Simulation summary

YbZnPb, (10-10) film, about 8 Å thick; PBEsol; lattice constant a 4.692 Å; lattice constant b 7.334 Å; mean distance to the nearest neighbour 2.909 Å; height between the outermost atoms 7.183 Å
In2PdSc, (001)-oriented slab, roughly 11 angstroms thick, using the ordered phase's crystallographic axes; r2SCAN; density of states within about 0.2 eV of the Fermi level 0.564 states/eV per atom
CaF2-type cobalt disilicide, Re_Si, 1/16 substitution; r2SCAN; lattice constant a 5.342 Å; mean distance from the doped site to its 4 nearest neighbours 2.297 Å; change in volume per atom 1.518 %
monoclinic CuCa2F8 (C2/m); PBEsol+DMFT; largest lasting moment of a d shell in the paramagnet 0.857 μB; largest instantaneous moment of a d shell 1.279 μB; mass enhancement of the quasiparticles 3.309
monoclinic Bi2Mg (C2/m), neutral V_Bi (12-fold site), supercell of 36 atoms; r2SCAN (remark: doubtful: the cells may differ in a second way, such as a distortion that only some of them made, so their differences needn't come from the stated change); density of states within about 0.4 eV of the Fermi level 0.368 states/eV per atom
MgO2 (Pa-3), Br substituting for O, 1 in 32; rSCAN; net spin moment of the cell 1 μB; largest spin moment on one atom 0.527 μB
PdNiF6 (R-3), (11-20) surface, 4.9 Å film; PBEsol; magnetic moment 0.25 μB per atom
Mg2SiO4 (P-3m1), Co substituting for Si, 1 in 6; HSE06; computed gap between filled and empty levels 3.062 eV; net spin moment of the cell 5 μB; largest spin moment on one atom 3.196 μB
triclinic Pt2SeS2Te (P1); r²SCAN+D3(BJ); density of states within about 0.4 eV of the Fermi level 0.219 states/eV per atom; energy of mixing from Pt2Se3Te and Pt2S3Te in the Cm structure 8.310 meV/atom
Ga4N3P (Pm), As substituting for N (site 3 of 3), 1 in 12; r2SCAN; lattice constant a 5.555 Å; lattice constant b 3.393 Å; lattice constant c 5.921 Å; mean distance from the doped site to its 4 nearest neighbours 2.350 Å; change in volume per atom 4.195 %
PdSnS (Pca21), neutral S-on-Pd antisite, 24-atom cell, from the pure elements; PET-OMat-S (machine-learned potential); formation energy 1.23 eV
trigonal AlIn3As2Sb2 (P3m1); PBEsol; elastic constant C44 18.79 GPa; Poisson's ratio (Hill average) 0.307; Vickers hardness (empirical estimate) 3.354 GPa; longitudinal speed of sound in a polycrystal 3.876 km/s; transverse speed of sound in a polycrystal 2.045 km/s; elastic Debye temperature 219.3 K
trigonal CdSb2(0001) surface (P-3m1), t_film = 21.9 Å; sX-LDA; computed band gap 0.00 eV
RbCdSbBr3Cl3 (P1); PET-OMat-S (machine-learned potential); volume 37.0 Å³ per atom
rhombohedral SnIn6(11-20) surface (R-3), t_film = 14.0 Å; PBEsol; surface energy 0.39 J/m²
alpha-Ta5Si3 (I4/mcm); r2SCAN; lattice constant a 6.527 Å; lattice constant c 11.86 Å; vs expt.: a = 9.88, c = 5.06 Å (β, W5Si3 type)